Calculations on Re on Cu's site in amorphous Cu50Ta50 (mean over sites) with RPBE on r2SCAN geometries (remark: not checked against measurements; a learned potential made the glass; only 2 sites gave a value) yield a substitutional energy with respect to bulk rhenium and bulk copper of -0.12 eV.

With r2SCAN+rVV10 on rescaled rev-vdW-DF2 geometries, we obtain for Ti in place of one Si atom 5.4 Å below the Si-terminated C49-TiSi2(021) surface (axes a < c < b) (remark: the same calculation in rev-vdW-DF2 missed its lab check on pure metals; the real surface would probably be partly covered by its own adatoms) a substitution energy of Ti for Si relative to bulk Ti and bulk Si of 0.53 eV.